Simulation summary

crystal & space group & system & theory & remark & result \\
\hline
o-HfO$_2$ & Pca2$_1$ & substitutional Sr impurity at the Hf site, net spin 1 μB at charge +1 and 0 μB at charge 0 & r2SCAN & the same atoms are lower as another defect; such values missed their lab check & ħω_eff, charge state q = +1, along the +1/0 configuration coordinate 24 meV; lattice relaxation energy in charge state 0, starting from the relaxed structure of charge state +1 1.20 eV; Huang–Rhys factor S for relaxation in charge state 0 from the geometry of charge state +1 35; ħω_eff, charge state q = 0, along the +1/0 configuration coordinate 29 meV; PL FWHM (0 K, electron capture, initial charge +1) 0.57 eV \\
dissociation of adsorbed AlBr$_2$ into adsorbed AlBr and Br on Mo(110) & - & - & RPBE//rev-vdW-DF2 & this method puts whole depositions too far uphill & reaction energy for separately adsorbed reactants and products -0.87 eV \\
bare β-Si3N4(0001) & - & F atom (bonded to Si of the surface) of reacted hexafluorobutadiene (split into C2F3 (on N and Si), C2F2 (on N and Si) and F (on Si)), coverage 0.67 per nm² & HSE06 ΔSCF on r2SCAN+rVV10 geometries & not checked against measurements; the surface is metastable, as it has a lower form; other products may be lower & F 1s binding energy shift with respect to the F–C (1.31 Å) F of the free C$_4$F$_6$ molecule -3.41 eV \\
reaction Ni(CO)4* → Ni(CO)3* + CO* on Ni-terminated δ-Ni2Si(100) (axes b < a < c) precovered with 13.4 Si per nm² & - & 1.05 nm² cell & optB88-vdW//rev-vdW-DF2 & the same calculation in rev-vdW-DF2 missed its lab check on clean surfaces' barriers; the surface itself rearranges & intrinsic activation energy of the surface step, from the adsorbed reactant 0.41 eV \\
wurtzite ZnO & - & substitutional In impurity at the Zn site paired with an O vacancy defect, in its lowest form at each charge & HSE06 & not checked against measurements & E$_f$(strained) − E$_f$(unstrained) for q = +1 at E$_F$ = E$_{VBM}$, hydrostatic ΔV/V$_0$ = -1.5% 38 meV; E$_f$(strained) − E$_f$(unstrained) for q = +1 at E$_F$ = E$_{VBM}$, hydrostatic ΔV/V$_0$ = +1.5% -52 meV; formation enthalpy change of the defect in charge state +1 with -2% equibiaxial strain in the (001) plane, Fermi energy at the valence-band edge 56 meV; formation enthalpy change of the defect in charge state +1 with +2% equibiaxial strain in the (001) plane, Fermi energy at the valence-band edge -98 meV; formation energy at -1% strain under [100] uniaxial stress relative to the unstrained crystal, charge state +1, energetically most favourable orientation, Fermi level at the valence band maximum 25 meV; formation energy at +1% strain under [100] uniaxial stress relative to the unstrained crystal, charge state +1, energetically most favourable orientation, Fermi level at the valence band maximum -2 meV \\
bare (110) face of RuAl & - & Ru atom (bonded to 7 C, and to 2 Al and Ru of the surface) of intact adsorbed (2,4-dimethylpentadienyl)(ethylcyclopentadienyl)ruthenium, coverage 1.00 per nm² & r2SCAN+rVV10 & partly dissociated, with a bond stretched by over 18% & minimum Ru–C bond length 2.11 Å; distance from Ru to its farthest bonded C neighbor 2.28 Å; minimum Ru–Al bond distance to the substrate 2.55 Å; longest Ru–Al bond length to the surface 2.76 Å; adsorbate–surface Ru–Ru bond length 2.75 Å; vertical position with respect to the top non-H surface atom prior to adsorption 2.1 Å \\
Mo on Al's site near the interface of amorphous Al2O3 on monolayer MoS2 & - & 2.0 Å into the amorphous Al2O3 from interface 1, at a site bonded to 4 O, Fermi level at the VBM of monolayer MoS2, against bcc Mo and fcc Al & HISS & one site in one model; includes a wider rearrangement of the stack; the defect moves or rebonds away from this site; not converged with the cell's size; an unsure charge correction; a hybrid's energy for a metal is a doubtful reference; not checked against measurements & E^f (q = +3) 0.10 eV \\
the reaction WO2Cl2* → WO2Cl* + Cl* on Si-terminated tetragonal WSi2(112) precovered with 14.5 Si per nm² & - & 1.24 nm² cell & r2SCAN+rVV10//rev-vdW-DF2 & the same calculation in rev-vdW-DF2 missed its lab check on clean surfaces' barriers; the surface itself rearranges; the search may have missed a lower arrangement of the layer & intrinsic activation energy of the surface step, from the adsorbed reactant 0.14 eV \\
aqueous cleavage of the Si-N bond of Si(OPO(OH)2)(OH)2-NHSiH3 (a cluster model of nitride in phosphoric acid) by H2PO4⁻ & - & 3 further explicit waters, etchant at 1 mol/L, associative path & ωB97M-V/C-PCM//B3LYP-D4 & this method missed its lab check & ΔG(separated reactants → reactant complex) at 25 °C -43.0 kJ/mol; Gibbs energy of activation Δ‡G for TS1 measured from the isolated reactants (formation of the Si-O bond, 25 °C) -3.4 kJ/mol; G(adduct intermediate) − G(separated reactants) at 25 °C -35.3 kJ/mol; G(TS2) − G(separated reactants) for the Si–N bond-breaking step at 25 °C -30.2 kJ/mol; Gibbs free energy of the product complex relative to the separated reactants at 25 °C -69.6 kJ/mol \\
reaction Ni(EtCp)* + H* → Ni* + EtCpH* on Ni/Si-terminated NiSi(010) (axes b < a < c) & - & EtCpH: 1-ethylcyclopentadiene & r2SCAN+rVV10//rev-vdW-DF2 & the same calculation in rev-vdW-DF2 missed its lab check; the surface itself rearranges; only an estimate, as no saddle converged & activation energy relative to the separately adsorbed reactants 2.54 eV \\
amorphous Ga-Zn-O with Ga:Zn = 1:5 & - & Zn atom (bonded to 4 O; 3.41 Å from the defect) at an O vacancy (charge 0; the missing O was bonded to 1 Ga and 3 Zn; nearest metals Zn at 1.4 Å, Zn at 1.8 Å, Zn at 1.9 Å, Ga at 3.0 Å and Zn at 3.4 Å) & LAK on r2SCAN geometries & such values missed their lab check; a learned potential made the glass; includes a lasting rearrangement of the glass & nuclear quadrupole coupling constant C_Q of ⁶⁷Zn 31.7 MHz \\
ZrS$_2$-supported ZrSSe layer (Se-Zr-S bottom to top) in the registry halfway between AbC AbC and AbC BcA & - & sites lettered from the bottom, anions in capitals, strained to a common lattice & HSE06-D3(BJ) on r2SCAN+rVV10 geometries & not checked against measurements & electrostatic potential offset between vacuum plateaus (top minus bottom) 46.8 mV \\
amorphous In-Zn oxide (In:Zn = 1:2) & - & Zn atom (bonded to 4 O at 1.94 to 2.27 Å), defect-free, quenched sample 3 & LAK on r2SCAN geometries & such values missed their lab check; a learned potential made the glass & nuclear quadrupole coupling constant C_Q of ⁶⁷Zn 35.3 MHz \\
monoclinic ZrO2 & P21/c & Cl on O's site next to interstitial O, charge -2, spin 1/2, on the O site with 3 Zr at a mean 2.09 Å, about C1 symmetry, nucleus: Zr with 6 O at 2.11 to 2.28 Å and 1 Cl at 2.48 Å, with the most spin & HSE06 & hardly checked against measurements for such a metal; much of the isotropic part may be the PAW potential's error; the isotropic part is numerically unsure by about 3 MHz; the orbital term is left out, and may be large; the isotropic part lacks core polarization & ⁹¹Zr Fermi contact term A$_{iso}$ 71.8 MHz \\
clean Cu(111) & - & surface Cu atom (bonded to 8 Cu, and to C and Al of the adsorbate; 0.1 Å above the adsorbate-free surface's top heavy atom) beside the adsorbed product of the step AlMe* → Al* + Me* (earlier: AlMe3 monomer dissociates at its bond to Me, then the fragment gives Me to the face), coverage 1.14 per nm² & r2SCAN on r2SCAN+rVV10 geometries & the product may have lower forms & Bader atomic charge q(Cu) in the electronic ground state -0.04 e; Bader charge of Cu with the core hole (hole charge included) 0.49 e \\
clean Al(111) & - & ordered monolayer of the phosphonic acid C10H6F17O3P (R-PO(OH)2 → RPO3* + H2, R = 1H,1H,2H,2H-perfluorodecyl), 2.42 molecules per nm², 1 per cell & rev-vdW-DF2 & this kind of calculation missed its lab check & film thickness from the topmost atom of the uncoated substrate to the topmost atom of the monolayer, ignoring hydrogen 12.1 Å \\
clean diamond (001) 2x1 & - & neutral Ge atom on C's site, 1.01 nm² cell & HSE06-D3(BJ)//r2SCAN+rVV10 & r2SCAN+rVV10 missed its lab check; includes a rearrangement of the surface & E(top layer) − E(layer 9) -5.38 eV; E$_{seg}$, 9th → 3rd layer, under a dimer row (negative if favorable) -1.03 eV \\
Si-I & - & substitutional Al dopant paired with a substitutional Pt dopant, net spin 0 μB at charge +1 and 1 μB at charge 0 & HISS & from an extrapolated curve; such barriers missed their lab check, and real ones can be far lower & electron capture barrier E$_b$ (classical, CCD, initial charge state q = +1) 1.15 eV; classical barrier to hole trapping by the defect in charge state 0, from configuration-coordinate curves 0.17 eV \\
amorphous In-Ga-O with In:Ga = 1:5 & - & O atom (bonded to 1 In and 2 Ga; 3.06 Å from the defect) at an O vacancy (charge 0; the missing O was bonded to 3 Ga; nearest metals Ga at 1.9 Å, Ga at 2.2 Å, Ga at 2.4 Å, Ga at 2.6 Å and Ga at 3.9 Å) & r2SCAN & not checked against measurements; a learned potential made the glass; with the core hole its sign may differ & initial-state O 1s core-level binding energy shift relative to the O average in the defect-free film -0.31 eV; ΔE$_B$(O 1s, initial state) with respect to the same site in the defect-free cell -0.08 eV \\
amorphous In-Zn-O with In:Zn = 1:5 & - & O atom (neighbours Zn at 1.89 Å (which has 4 O), Zn at 1.92 Å (4 O), Zn at 1.96 Å (4 O), Zn at 2.04 Å (5 O); 3.36 Å from the defect) at an O vacancy (charge +2; the missing O was bonded to 4 Zn; nearest metals Zn at 1.7 Å, Zn at 2.1 Å, Zn at 2.9 Å, Zn at 2.9 Å and Zn at 3.0 Å), 1 eV broadening, energy scale calibrated to ZnO's measured peak & LAK with a full core hole on r2SCAN geometries & such values missed their lab check; a learned potential made the glass & O K-edge absorption onset at a cross section of 0.25 Mb 532.20 eV; normalized first moment of the O K-edge XAS spectrum over 528–548 eV 538.81 eV; photon energy of the 1st of 3 absorption maxima at the oxygen K edge 536.3 eV; O K-edge absorption peak energy (2nd of 3 peaks) 540.0 eV; photon energy at the 3rd of 3 O K-edge absorption maxima 543.1 eV \\
H_i in a-In-Ga-Mg-O (In:Ga:Mg = 1:1:1) & - & 154-atom sample no. 6 & HSE06 + transition-state theory with r2SCAN prefactors & a learned potential made the glass; the activation energy is too high, to judge by measurements on In-Ga-Zn oxides & log10 D (cm²/s) at 100 °C, E$_F$ at the CBM, with trapping in charge state -1 -19.0; log10 D (cm²/s) at 200 °C, E$_F$ at the CBM, with trapping in charge state -1 -15.1; log10 D (cm²/s) at 300 °C, E$_F$ at the CBM, with trapping in charge state -1 -12.6; log10 D (cm²/s) at 400 °C, E$_F$ at the CBM, with trapping in charge state -1 -10.9 \\
h-BN & - & N on the B site paired with a substitutional O impurity at the N site, at the measured lattice, charge 0, spin 1/2, about Cs symmetry, nucleus: O with 2 B at 1.37 Å, part of the defect, 2.3 Å from the atom with the most spin & r2SCAN on HSE06 geometries & - & oxygen-17 quadrupole coupling constant (QCC) 5.88 MHz; local spin population from Voronoi analysis 0.026 electrons \\
isolated Pt(ads) at step B (triangular microfacet) of Ru(0001) & - & - & RPBE & the same calculation in r2SCAN+rVV10 missed its lab check on barriers & diffusion barrier for hops on the terrace above the step 0.292 eV; hopping activation energy along the base of the step 0.614 eV; step-descent barrier by hopping, from the upper step edge 0.330 eV; ES barrier for descent by hopping, E$_{saddle}$(step) − E$_{saddle}$(terrace) 0.061 eV; step-edge exchange barrier for downward transport, referenced to the adatom at the upper edge 0.884 eV; Ehrlich–Schwöbel barrier via atomic exchange (saddle-point energy at the step minus that on the terrace) 0.615 eV \\
CoCl2 adsorbed on Si-terminated CoSi2(111) precovered with 9.0 Cl per nm² & - & 1.12 nm² cell & r2SCAN+rVV10//rev-vdW-DF2 & the same calculation in rev-vdW-DF2 missed its lab check on clean surfaces; the surface itself rearranges; the layer rearranges into a higher form than its reference, and a lower one may exist; an adsorbed state may be short-lived; may include a further rebuilding of the surface & adsorbate binding energy (negative = attractive) 0.11 eV; change in adsorption energy relative to the clean surface (positive = weaker binding) 3.09 eV \\
O diffusion along the coincidence interface of Rh(111) with N-terminated TiN(111) & - & matched at 16:13 surface cells, rotated by 13.9°, TiN strained by -0.4% and -0.4% & RPBE & the same calculation in r2SCAN missed its lab check; an idealized interface & energy penalty for substitutional occupancy by O relative to its most stable state there 0.00 eV \\
reaction AlH(dmap)* → AlH* + dmap* on Al/Cu-terminated θ-CuAl2(101) & - & dmap: 1-dimethylamino-2-propoxide & harmonic transition-state theory on rev-vdW-DF2 & this method missed its lab check on barriers; the surface itself rearranges; DFT didn't follow the whole path & log10 k$_{fwd}$ (s⁻¹) at 200 °C 1.0; log10 k$_{fwd}$ (s⁻¹) at 300 °C 3.0; log10 k$_{fwd}$ (s⁻¹) at 400 °C 4.4; log10 of the backward rate constant in site⁻¹ s⁻¹ at 300 °C and unit coverages 7.2 \\
OH adsorbed on AlN(0001), with OH on three in four of the top Al atoms and H2O on the rest & - & coverage 1.00 per nm², reacted: OH2 (with H from the surface, unbound) & r2SCAN+rVV10 & the slab has an unscreened polarization field; the surface is metastable, as it has a lower form & shortest adsorbate–surface O–H distance 1.05 Å; shortest H···O hydrogen-bond distance in O-H···O, adsorbate as donor 1.45 Å \\
gas-phase dissociative ionization e⁻ + SiH3(NsBu2) → SiH3 + NsBu2⁺ (rearranged) + 2 e⁻ & - & - & CCSD(T)//ωB97X-D3(BJ) & not checked against measurements & E$_{th}$ (thermochemical, 0 K) 8.30 eV \\
bare (10$\bar{1}$0) face of GaN & - & surface Ga atom (bonded to 4 N, and to Ga of the adsorbate; 1.1 Å below the adsorbate-free surface's top heavy atom) beside reacted GaMe3 (split into CH3Ga (on Ga and N) and 2 × CH3 (on Ga)), coverage 1.01 per nm² & HSE06 ΔSCF on r2SCAN+rVV10 geometries & its lab check passed, but had no case like this; other products may be lower & Ga 2p3/2 core-level shift with respect to the substrate line 0.16 eV \\
amorphous Ga-Zn-O with Ga:Zn = 5:1 & - & Ga atom (neighbours O at 1.92, 1.94, 2.01 and 2.11 Å; H at 1.71 Å; nearest metal Ga at 2.85 Å; 1.71 Å from the defect) at interstitial H (charge -1; as H on metal; nearest metals Ga at 1.7 Å, Zn at 1.7 Å, Ga at 3.0 Å, Ga at 3.1 Å and Ga at 3.2 Å) & HSE06 ΔSCF on r2SCAN geometries & not checked against measurements; a learned potential made the glass; usually not the lowest form at this charge; includes a lasting rearrangement of the glass; without the cell's charged background, about 0.2 eV higher per unit of positive charge & core-electron binding energy shift ΔCEBE of Ga 2p from the Ga mean in the defect-free film 0.25 eV \\
the aqueous cleavage of the Si-O bond of SiF3-OTi(OH)3 (a cluster model of a silicate of Ti) by HF & - & 3 further explicit waters, etchant at 1 mol/L, associative path & ωB97M-V/SMD//B3LYP-D4 & this method missed its lab check; the metal has fewer neighbors than in many solids, so may react far more easily than its film; the metal may hold too few waters; forms with a further bridge, which can be much lower, were left out & gas-phase electronic energy component of the Gibbs free energy of activation at 25 °C 30.4 kJ/mol; continuum solvation term of the activation Gibbs energy ΔG‡ at 25 °C 17.4 kJ/mol; zero-point correction to the Gibbs free energy barrier at 25 °C -3.5 kJ/mol; thermal enthalpy correction to ΔG‡ (excluding ZPE) at 25 °C -3.6 kJ/mol; entropic component of the activation free energy (−TΔS, 25 °C) 5.8 kJ/mol \\
homogeneous gas reaction in which Ir(CH$_3$)$_3$F$_3$ and Al(CH$_3$)$_3$ swap ligands to yield Ir(CH$_3$)$_4$F$_2$ and Al(CH$_3$)$_2$F & - & - & transition-state theory with Eckart tunneling on ωB97M-V//ωB97X-D3(BJ) & not checked against measurements; part of the path wasn't followed, so the barrier may be higher; overstated, as the saddle lies below the reactants; the pair may be trapped as a complex; strong spin-orbit coupling is left out & common logarithm of the limiting high-pressure reaction probability per collision at 100 °C 0.0; common logarithm of the limiting high-pressure reaction probability per collision at 200 °C 0.0; common logarithm of the limiting high-pressure reaction probability per collision at 300 °C -0.5; common logarithm of the limiting high-pressure reaction probability per collision at 400 °C -1.3 \\